Calculated properties

MnFe2Pd3Ni3 in R32 by AM05 -> density of states N(E) averaged over approximately EF ± 0.4 eV 0.857 states/eV per atom, spin polarization ratio near the Fermi energy -40.64 %, largest single-site spin moment (m_max) 3.557 μ_B
TaW₂MoSe₈ in No. 8, neutral V_W (site 2 of 2), relative to the pure elements, supercell of 24 atoms by HSE06+D3(BJ) (remark: doubtful: it includes the strain energy of another functional's geometry) -> energy of formation 4.2 eV
Zr₃IrGa₅ in No. 157, neutral V_Zr, supercell of 27 atoms by r2SCAN -> mean radial displacement of the defect's first coordination shell (positive outward) -0.034 Å, max. displacement of host atoms 0.126 Å
chalcopyrite silver indium telluride, Co_Ag, substituted fraction x = 1/8 by r2SCAN+rVV10 (remark: doubtful: the run may have ended in a false, metastable or unconverged electronic or spin state) -> net spin magnetization integrated over the cell 2.074 μ_B
magnesium tin nitride (MgSnN₂) in No. 122, (110) surface, 3.4 Å thick film by r2SCAN -> CBM depth below vacuum 4.1 eV
Sc3Ru3BP2 in P-62m, Cu substituting for Ru, 11.1% Cu by OFR2 -> density of states N(E) averaged over approximately EF ± 0.4 eV 0.355 states/eV per atom
In₅Al₂Sb₇ in No. 1, neutral Sb_In (site 2 of 3), relative to the pure elements, supercell of 42 atoms by AM05 (remark: doubtful: it includes the strain energy of another functional's geometry) -> energy of formation 1.2 eV
InGaTe₃ in No. 14, (010) surface, 8.1 Å thick film by MS2 (remark: doubtful: it includes the strain energy of another functional's geometry) -> E_surf 0.2 J/m²
CeNiZn in No. 189 by HSE06 -> calculated E_gap 0.0 eV
Mn3Co, (0001) film, about 8 Å thick, with Ir for the outermost Co by LDA -> density of states N(E) averaged over approximately EF ± 0.2 eV 1.177 states/eV per atom
RbAgInCl6 in C2, (100) surface, 13.8 Å film by HSE06 (remark: doubtful: the gap is so narrow that the bands may be crossed or inverted) -> calculated E_gap 0.1 eV
ordered In₀.₈Ga₀.₂As in No. 8 by LDA -> calculated ε(lowest unoccupied) − ε(highest occupied) 0.000 eV